Simulation summary

orthorhombic AgZnSb (space group Aem2, orthorhombic); r2SCAN meta-GGA; unscreened Drude plasma energy 1.82 eV; minimum unscreened ħω_p over polarizations 1.58 eV; energy of the lowest plasmon mode 12.50 eV; solar-weighted absorptance of an optically thick sample 51 %; VLT (10 nm film) 16 %; hyperbolic bandwidth 0.00 eV
monoclinic CoCr₂Se₄ (space group C2/m, monoclinic); r2SCAN shifted to the HSE06 gap; long-wavelength refractive index 3.59; high-frequency relative permittivity 12.9; refractive index n (λ = 589 nm) 4.03; double refraction at long wavelengths 0.221; birefringence (λ = 589 nm) 0.381; E_onset (direct absorption, α = 1/μm) 1.43 eV
MgIrB4 (space group Pbam); r2SCAN meta-GGA; average QTAIM atomic volume of Mg 5.2 Å^3; average QTAIM atomic volume of Ir 16.8 Å^3; average QTAIM atomic volume of B 8.7 Å^3
monoclinic Tl₄TeS (space group C2/c, monoclinic); r2SCAN+rVV10; closest Tl–S contact distance 2.89 Å; closest Tl–Te contact distance 3.22 Å